{"formula": "gaseous PBr2", "case": "name: phosphorus dibromide", "xc": "binary-encounter-Bethe (BEB) theory on G0W0 levels//ωB97X-D3(BJ)", "remark": "not checked against measurements", "10 eV total electron ionisation (EI) cross-section [Å²]": 0.152, "12 eV total electron ionisation (EI) cross-section [Å²]": 0.830, "15 eV total electron ionisation (EI) cross-section [Å²]": 2.92, "20 eV total electron ionisation (EI) cross-section [Å²]": 6.09, "30 eV total electron ionisation (EI) cross-section [Å²]": 9.86, "50 eV total electron ionisation (EI) cross-section [Å²]": 12.2}
{"formula": "gaseous TiEtCl2", "case": "name: dichloro(ethyl)titanium", "xc": "binary-encounter-Bethe (BEB) theory on G0W0 levels//ωB97X-D3(BJ)", "remark": "not checked against measurements", "10 eV total electron ionisation (EI) cross-section [Å²]": 0.123, "12 eV total electron ionisation (EI) cross-section [Å²]": 0.535, "15 eV total electron ionisation (EI) cross-section [Å²]": 2.74, "20 eV total electron ionisation (EI) cross-section [Å²]": 6.66, "30 eV total electron ionisation (EI) cross-section [Å²]": 11.9, "50 eV total electron ionisation (EI) cross-section [Å²]": 16.0}
{"formula": "gaseous AlClBr", "case": "name: bromochloroaluminium", "xc": "binary-encounter-Bethe (BEB) theory on G0W0 levels//ωB97X-D3(BJ)", "remark": "not checked against measurements", "10 eV total electron ionisation (EI) cross-section [Å²]": 0.146, "12 eV total electron ionisation (EI) cross-section [Å²]": 0.594, "15 eV total electron ionisation (EI) cross-section [Å²]": 2.39, "20 eV total electron ionisation (EI) cross-section [Å²]": 5.30, "30 eV total electron ionisation (EI) cross-section [Å²]": 8.65, "50 eV total electron ionisation (EI) cross-section [Å²]": 10.8}
{"formula": "gaseous RuCpMe(CO)2", "case": "name: dicarbonyl(cyclopentadienyl)(methyl)ruthenium", "xc": "binary-encounter-Bethe (BEB) theory on G0W0 levels//ωB97X-D3(BJ)", "remark": "not checked against measurements", "10 eV total electron ionisation (EI) cross-section [Å²]": 0.659, "12 eV total electron ionisation (EI) cross-section [Å²]": 2.06, "15 eV total electron ionisation (EI) cross-section [Å²]": 4.59, "20 eV total electron ionisation (EI) cross-section [Å²]": 10.2, "30 eV total electron ionisation (EI) cross-section [Å²]": 18.6, "50 eV total electron ionisation (EI) cross-section [Å²]": 25.6}
{"formula": "gaseous Hf(OMe)4(PMe3)", "case": "name: tetramethoxo(trimethylphosphine)hafnium", "xc": "binary-encounter-Bethe (BEB) theory on G0W0 levels//ωB97X-D3(BJ)", "remark": "not checked against measurements", "10 eV total electron ionisation (EI) cross-section [Å²]": 0.310, "12 eV total electron ionisation (EI) cross-section [Å²]": 2.04, "15 eV total electron ionisation (EI) cross-section [Å²]": 5.54, "20 eV total electron ionisation (EI) cross-section [Å²]": 14.1, "30 eV total electron ionisation (EI) cross-section [Å²]": 26.3, "50 eV total electron ionisation (EI) cross-section [Å²]": 36.4}
{"formula": "gaseous PCl2(SH)", "case": "name: dichloro(sulfanyl)phosphine", "xc": "binary-encounter-Bethe (BEB) theory on G0W0 levels//ωB97X-D3(BJ)", "remark": "not checked against measurements", "10 eV total electron ionisation (EI) cross-section [Å²]": 0.00783, "12 eV total electron ionisation (EI) cross-section [Å²]": 0.576, "15 eV total electron ionisation (EI) cross-section [Å²]": 2.46, "20 eV total electron ionisation (EI) cross-section [Å²]": 6.07, "30 eV total electron ionisation (EI) cross-section [Å²]": 10.7, "50 eV total electron ionisation (EI) cross-section [Å²]": 14.1}